Calculated properties

r²SCAN predicts that Ni2AlSi (space group Fm-3m, No. 225) has an atomic volume of 11 Å^3/atom.